Relaxed structures from a DFT study of O on N's site next to Y on Al's site in AlN (P63mc)

They can include metastable forms, forms that only their symmetry keeps from distorting, and reference structures, such as a clean host or a free molecule. Many lattices were held, and may come from another functional. Learned potentials proposed many of the starting structures, and made any amorphous part.

A supercell with the defect (35 Al, 35 N, 1 O and 1 Y atoms, charge -1), relaxed in r2SCAN:
72
Lattice="-7.7678 -2.6908 -4.9789 7.7678 2.6908 -4.9789 4.6607 -8.0725 4.9789" pbc="T T T"
N -1.566 -0.891 -8.022
N 1.549 -0.94 -8.026
Al 0.001 -1.804 -7.437
N 4.707 0.865 -5.656
N -1.549 -4.473 -5.592
N 4.642 -4.492 -5.561
N 1.555 -4.443 -5.581
N 3.119 -1.789 -5.551
N 0.036 -1.798 -5.549
N -2.954 -1.86 -5.425
Al 1.59 -6.239 -5.044
Al -0.006 -3.587 -4.972
Al 3.106 -3.569 -4.962
Al 1.573 -0.881 -4.974
Al 4.666 -0.88 -4.988
Al 6.181 1.788 -4.968
Al 4.609 -6.281 -4.924
Al -3.085 -3.62 -4.927
Al -1.489 -0.89 -4.931
N -1.78 -6.167 -3.183
N 1.774 -6.156 -3.173
N -4.715 -6.279 -3.077
N 4.688 -6.26 -3.051
N 7.78 -6.294 -3.103
N -3.134 -3.589 -3.055
N -0.012 -3.608 -3.069
N 6.189 -3.585 -3.061
N 3.119 -3.539 -3.07
N -1.509 -0.878 -3.054
N 1.542 -0.923 -3.065
N 4.671 -0.9 -3.084
N 7.747 -0.901 -3.079
Y -0.002 -7.314 -2.733
Al 7.767 -4.492 -2.551
Al -3.174 -7.16 -2.485
Al 3.169 -7.153 -2.462
Al 6.234 -7.189 -2.541
Al -4.665 -4.494 -2.466
Al -1.595 -4.472 -2.476
Al 1.584 -4.455 -2.488
Al 4.645 -4.481 -2.487
Al -3.095 -1.788 -2.549
Al -0.007 -1.821 -2.46
Al 3.117 -1.77 -2.471
Al 6.211 -1.804 -2.493
Al 9.294 -1.787 -2.485
Al 4.728 0.814 -2.368
O -0.013 -9.367 -2.015
N 6.202 -7.203 -0.659
N 3.128 -7.172 -0.562
N -1.564 -4.509 -0.581
N 1.55 -4.489 -0.588
N 4.627 -4.496 -0.604
N 10.868 -4.497 -0.603
N 7.762 -4.411 -0.632
N -0.023 -1.833 -0.565
N 3.107 -1.788 -0.572
N -1.705 -9.958 -0.429
N 0.003 -7.18 -0.428
Al 0.002 -9.05 -0.109
Al 7.795 -6.293 -0.082
Al 6.162 -3.563 -0.072
Al -1.555 -6.3 0.025
Al 1.556 -6.289 0.026
Al 4.709 -6.281 0.005
Al -0.016 -3.617 0.003
Al 3.095 -3.591 0.007
Al 1.518 -0.955 0.06
N 1.582 -6.266 1.923
N 4.702 -6.275 1.925
Al 3.122 -7.173 2.499
Al 6.131 -7.287 2.643

A supercell with the defect (35 Al, 35 N, 1 O and 1 Y atoms, charge -1), relaxed in HSE06:
72
Lattice="-7.7678 -2.6908 -4.9789 7.7678 2.6908 -4.9789 4.6607 -8.0725 4.9789" pbc="T T T"
N -1.566 -0.892 -8.021
N 1.549 -0.94 -8.027
Al 0.001 -1.804 -7.438
N 4.705 0.866 -5.657
N -1.549 -4.474 -5.591
N 4.642 -4.492 -5.561
N 1.555 -4.445 -5.58
N 3.119 -1.79 -5.551
N 0.036 -1.799 -5.549
N -2.955 -1.86 -5.426
Al 1.588 -6.243 -5.043
Al -0.006 -3.588 -4.972
Al 3.106 -3.571 -4.963
Al 1.573 -0.88 -4.975
Al 4.666 -0.879 -4.989
Al 6.18 1.787 -4.968
Al 4.609 -6.281 -4.926
Al -3.085 -3.62 -4.927
Al -1.489 -0.891 -4.932
N -1.774 -6.17 -3.179
N 1.768 -6.159 -3.169
N -4.714 -6.279 -3.077
N 4.688 -6.26 -3.052
N 7.779 -6.293 -3.104
N -3.134 -3.59 -3.055
N -0.011 -3.608 -3.068
N 6.189 -3.585 -3.061
N 3.119 -3.54 -3.07
N -1.509 -0.879 -3.054
N 1.542 -0.923 -3.065
N 4.67 -0.9 -3.083
N 7.747 -0.902 -3.078
Y -0.002 -7.314 -2.725
Al 7.768 -4.492 -2.552
Al -3.095 -1.787 -2.55
Al -3.174 -7.16 -2.487
Al 3.169 -7.153 -2.463
Al 6.234 -7.189 -2.542
Al -4.665 -4.494 -2.466
Al -1.595 -4.472 -2.476
Al 1.584 -4.455 -2.489
Al 4.645 -4.482 -2.487
Al -0.007 -1.821 -2.46
Al 3.117 -1.771 -2.472
Al 6.211 -1.805 -2.493
Al 9.294 -1.787 -2.485
Al 4.729 0.813 -2.367
O -0.012 -9.36 -2.019
N 6.202 -7.203 -0.661
N 3.128 -7.172 -0.562
N -1.564 -4.508 -0.581
N 1.55 -4.489 -0.588
N 4.627 -4.496 -0.603
N 10.868 -4.498 -0.602
N 7.762 -4.411 -0.635
N -0.023 -1.832 -0.565
N 3.107 -1.789 -0.573
N -1.702 -9.957 -0.43
N 0.003 -7.178 -0.432
Al 0.002 -9.048 -0.107
Al 7.795 -6.292 -0.079
Al 6.163 -3.565 -0.071
Al -1.556 -6.299 0.025
Al 1.557 -6.289 0.026
Al 4.71 -6.282 0.005
Al -0.016 -3.616 0.003
Al 3.095 -3.591 0.007
Al 1.519 -0.955 0.059
N 1.582 -6.266 1.922
N 4.702 -6.276 1.925
Al 3.122 -7.173 2.499
Al 6.132 -7.287 2.642

A supercell with the defect (35 Al, 35 N, 1 O and 1 Y atoms, charge -1), relaxed in PBEsol:
72
Lattice="-7.7678 -2.6908 -4.9789 7.7678 2.6908 -4.9789 4.6607 -8.0725 4.9789" pbc="T T T"
N -1.561 -0.89 -8.023
N 1.551 -0.941 -8.026
Al 0.003 -1.804 -7.437
N 4.705 0.867 -5.655
N -1.548 -4.475 -5.591
N 4.641 -4.492 -5.56
N 1.553 -4.446 -5.578
N 0.038 -1.799 -5.548
N 3.119 -1.791 -5.549
N -2.955 -1.859 -5.426
Al 1.587 -6.245 -5.043
Al -0.007 -3.588 -4.971
Al 3.104 -3.572 -4.961
Al 1.575 -0.881 -4.974
Al 4.666 -0.88 -4.988
Al 6.181 1.789 -4.968
Al 4.607 -6.28 -4.925
Al -3.085 -3.623 -4.928
Al -1.487 -0.889 -4.932
N -1.775 -6.17 -3.18
N 1.769 -6.16 -3.169
N -4.716 -6.28 -3.076
N 4.688 -6.26 -3.05
N 7.78 -6.293 -3.108
N -3.134 -3.59 -3.053
N -0.012 -3.608 -3.067
N 6.19 -3.588 -3.06
N 3.117 -3.539 -3.068
N -1.509 -0.878 -3.053
N 1.541 -0.923 -3.067
N 4.671 -0.9 -3.085
N 7.746 -0.9 -3.078
Y -0.003 -7.304 -2.728
Al -3.094 -1.787 -2.552
Al -3.175 -7.161 -2.485
Al 3.169 -7.155 -2.46
Al 6.235 -7.191 -2.544
Al -4.664 -4.496 -2.465
Al -1.592 -4.471 -2.473
Al 1.582 -4.454 -2.486
Al 4.642 -4.481 -2.487
Al 7.767 -4.495 -2.548
Al -0.007 -1.82 -2.459
Al 3.117 -1.768 -2.472
Al 6.211 -1.806 -2.494
Al 9.291 -1.789 -2.484
Al 4.734 0.817 -2.372
O -0.011 -9.353 -2.023
N 6.203 -7.203 -0.659
N 3.129 -7.171 -0.56
N -1.565 -4.509 -0.579
N 1.55 -4.489 -0.586
N 4.625 -4.496 -0.603
N 10.869 -4.498 -0.603
N 7.762 -4.42 -0.626
N -0.023 -1.832 -0.564
N 3.107 -1.788 -0.573
N -1.7 -9.955 -0.431
N 0.003 -7.18 -0.442
Al 0.003 -9.049 -0.106
Al 7.794 -6.298 -0.069
Al 6.163 -3.568 -0.071
Al -1.556 -6.301 0.022
Al 1.557 -6.289 0.023
Al 4.711 -6.28 0.005
Al -0.016 -3.617 0.004
Al 3.095 -3.59 0.008
Al 1.52 -0.956 0.058
N 1.578 -6.268 1.923
N 4.699 -6.274 1.923
Al 3.121 -7.172 2.497
Al 6.129 -7.282 2.636

A supercell with the defect (35 Al, 35 N, 1 O and 1 Y atoms, charge -1), relaxed in RPBE:
72
Lattice="-7.7678 -2.6908 -4.9789 7.7678 2.6908 -4.9789 4.6607 -8.0725 4.9789" pbc="T T T"
N -1.561 -0.889 -8.023
N 1.551 -0.941 -8.024
Al 0.003 -1.804 -7.437
N 4.706 0.866 -5.655
N -1.548 -4.474 -5.592
N 4.641 -4.493 -5.56
N 1.553 -4.445 -5.578
N 0.038 -1.799 -5.548
N 3.12 -1.791 -5.55
N -2.954 -1.857 -5.427
Al 1.587 -6.244 -5.044
Al -0.007 -3.588 -4.971
Al 3.104 -3.572 -4.961
Al 1.576 -0.88 -4.974
Al 4.666 -0.88 -4.989
Al 6.18 1.79 -4.967
Al 4.606 -6.279 -4.923
Al -3.085 -3.622 -4.929
Al -1.486 -0.888 -4.932
N -1.779 -6.169 -3.181
N 1.773 -6.158 -3.169
N -4.717 -6.28 -3.077
N 7.78 -6.293 -3.107
N -3.134 -3.589 -3.053
N -0.013 -3.609 -3.067
N 6.189 -3.587 -3.06
N 3.118 -3.537 -3.068
N -1.508 -0.877 -3.052
N 1.54 -0.925 -3.067
N 4.671 -0.901 -3.087
N 7.746 -0.9 -3.079
N 4.69 -6.259 -3.048
Y -0.003 -7.307 -2.73
Al 7.767 -4.494 -2.55
Al -3.094 -1.786 -2.552
Al -3.176 -7.161 -2.485
Al 3.171 -7.154 -2.459
Al 6.237 -7.19 -2.541
Al -4.664 -4.496 -2.465
Al -1.594 -4.471 -2.474
Al 1.583 -4.453 -2.486
Al 4.642 -4.481 -2.487
Al -0.008 -1.822 -2.459
Al 3.117 -1.767 -2.472
Al 6.211 -1.806 -2.495
Al 9.291 -1.788 -2.484
Al 4.735 0.817 -2.377
O -0.015 -9.364 -2.03
N 6.207 -7.201 -0.655
N 3.13 -7.17 -0.559
N -1.564 -4.511 -0.58
N 1.549 -4.489 -0.587
N 4.624 -4.496 -0.603
N 10.869 -4.498 -0.603
N 7.761 -4.418 -0.629
N -0.024 -1.832 -0.563
N 3.107 -1.787 -0.573
N -1.703 -9.955 -0.427
N 0.003 -7.18 -0.437
Al 0.002 -9.051 -0.104
Al 7.799 -6.296 -0.062
Al 6.162 -3.567 -0.073
Al -1.556 -6.301 0.023
Al 1.557 -6.289 0.024
Al 4.713 -6.28 0.005
Al -0.017 -3.618 0.003
Al 3.095 -3.59 0.007
Al 1.519 -0.956 0.059
N 1.579 -6.267 1.923
N 4.7 -6.273 1.923
Al 3.121 -7.171 2.497
Al 6.122 -7.287 2.637
